DFT results

* alpha-alumina (space group R-3c, rhombohedral), nearest-neighbor Hf_{Al}–H_{i} pair, charge +1, spin 1/2, about C1 symmetry, nucleus: O with 1 H at 1.78 Å and 4 Al at 1.89 to 2.01 Å, 1.78 Å from the atom with the most spin: HSE06 (remark: this charge is never the stable one) isotropic hyperfine parameter a for ¹⁷O -56.9 MHz, ¹⁷O dipolar hyperfine coupling T (A∥ = a_iso + 2T) -18.9 MHz, ¹⁷O quadrupole coupling constant 1.61 MHz, asymmetry parameter of the electric-field-gradient (EFG) tensor 0.36, spin density integrated over the atom's Voronoi cell 0.107 electrons, s-projected spin magnetization within the atom's PAW sphere 0.007 electrons
* monoclinic hafnium oxide (space group P2_1/c, monoclinic), nearest-neighbor Sn_{Hf}–O_{i} pair, charge +1, spin 1/2, about C1 symmetry, nucleus: O with 3 Hf at 2.03 to 2.11 Å, 4.65 Å from the atom with the most spin: r2SCAN on HSE06 geometries (remark: in a test radical the isotropic part was over 25% off the all-electron value) isotropic hyperfine parameter a for ¹⁷O -4.78 MHz, ¹⁷O dipolar hyperfine coupling T (A∥ = a_iso + 2T) -3.59 MHz
* monoclinic zirconia, nearest-neighbor F_{O}–Ga_{Zr} pair, charge -1, spin 1/2, on the O site with 3 Zr at a mean 2.09 Å, about C1 symmetry, nucleus: O with 3 Zr at 2.10 to 2.20 Å and 1 Ga at 2.27 Å, 2.27 Å from the atom with the most spin: DD-PBE0 on HSE06 geometries (remark: this charge is never the stable one) isotropic hyperfine parameter a for ¹⁷O -84.2 MHz, ¹⁷O dipolar hyperfine coupling T (A∥ = a_iso + 2T) -6.19 MHz, spin density integrated over the atom's Voronoi cell 0.061 electrons